Computed values

Ca on Hf's site in monoclinic HfO2 (P21/c) (charge -1, spin 1/2, about C1 symmetry, nucleus: O with 2 Hf at 2.09 to 2.20 Å and 1 Ca at 2.28 Å, with the most spin) was studied in DD-PBE0 on HSE06 geometries (remark: this charge is never the stable one), where its isotropic ¹⁷O hyperfine coupling a equals -39.9 MHz, its axial ¹⁷O hyperfine coupling b (A∥ = a + 2b) equals -122 MHz, its quadrupole coupling eQVzz/h of ¹⁷O equals -14.8 MHz and its net spin on the atom (in its Voronoi cell) equals 0.826 electrons.